Compound, Symmetry, Functional, Remark, Mixing enthalpy with respect to P-3m1 Sr3FeSn2O9 and P-3m1 Ba3FeSn2O9 [meV atom⁻¹]
trigonal Ba2SrFeSn2O9, P3m1, MACE-MPA-0 (machine-learned potential), doubtful: the cell and its end members may not have kept one structure, 3.388